DFT results

PBEsol predicts that a (010) film of Y7Pd2S2 (about 15 Å thick (on the ordered crystal's own axes), with Bi for the outermost Y) has a DOS near EF (about ±0.2 eV) of 1.024 states/eV per atom.
PBEsol gives Ni₄Al in Imma a DOS near EF (about ±0.2 eV) of 1.084 states/eV per atom, a spin polarization ratio near the Fermi energy of -19.73 % and a max. atomic spin moment ms of 0.158 μB.
PBEsol predicts that the (11-20) surface of Ti4TaRu3Cu2 in R3m (6.5 Å film) has a DOS near EF (about ±0.2 eV) of 0.912 states/eV per atom.
vdW-DF2 predicts that the (110) surface of Rh2CoAl3 in P4/mmm (8.3 Å film) has a DOS near EF (about ±0.2 eV) of 0.485 states/eV per atom, a spin polarization ratio near the Fermi energy of -11.98 % and a max. atomic spin moment ms of 0.298 μB.
HSE06 gives the (110) face of YHf₄Ru₅ in P4/mmm (d_slab = 9.1 Å) a DOS near EF (about ±0.2 eV) of 0.509 states/eV per atom.
r2SCAN predicts that In₃AlN₃P in P3m1 has a DOS near EF (about ±0.2 eV) of 0.086 states/eV per atom.
r2SCAN predicts that the (110) face of TiRuRhAl in F-43m (d_slab = 10.6 Å) has a DOS near EF (about ±0.2 eV) of 0.465 states/eV per atom.
r2SCAN gives the (100) face of LaPd₂SbP in P4/nmm (d_slab = 4.5 Å) a DOS near EF (about ±0.2 eV) of 0.506 states/eV per atom.
PBEsol gives the (001) face of TiTa₅ in P2₁/m (d_slab = 16.0 Å) a DOS near EF (about ±0.2 eV) of 1.523 states/eV per atom.
HSE06 predicts that Ta3Al2 in P4/mbm has a DOS near EF (about ±0.2 eV) of 0.230 states/eV per atom.
PBEsol predicts that the (010) surface of MnCo2 in Cmcm (12.7 Å film) has a DOS near EF (about ±0.2 eV) of 1.327 states/eV per atom, a spin polarization ratio near the Fermi energy of -15.67 % and a max. atomic spin moment ms of 1.203 μB.
r2SCAN gives the (100) face of Mn₂Pt₅Zn in Pbam (d_slab = 10.9 Å) a DOS near EF (about ±0.2 eV) of 0.544 states/eV per atom, a spin polarization ratio near the Fermi energy of -5.17 % and a max. atomic spin moment ms of 4.348 μB.